Cu$_{2}$MgGeTe$_{4}$ (I$\bar{4}$2m), +3% (001) biaxial strain
functional: HSE06 hybrid DFT
volume: 29.2 Å³/atom